Computed values

WC predicts that the (10-10) InAg₂Ca surface [P6₃/mmc, no. 194] (12.3 Å thick) has a DOS within ~0.2 eV of E_F of 0.484 states/eV per atom.
optB88-vdW predicts that Sc3RhGa2 [P4/mmm] has a DOS within ~0.2 eV of E_F of 0.527 states/eV per atom.
r²SCAN gives the (11-20) AlRu₄Ta₃ surface [R-3m, no. 166] (6.6 Å thick) a DOS within ~0.2 eV of E_F of 0.544 states/eV per atom.
r²SCAN gives AlGa₃N₂P₂ [R3m, no. 160] a DOS within ~0.2 eV of E_F of 0.060 states/eV per atom.